First-principles data

When HfZrO₄ (C2/m, No. 12) is calculated with rev-vdW-DF2 (remark: doubtful), the hole mass (harmonic mean over directions) is 2.565 m_e. When a 2D sheet of InGaSe₂ (R3m, No. 160) (2-layer) is calculated with optB88-vdW, the hole mass (harmonic mean over directions) is 1.821 m_e.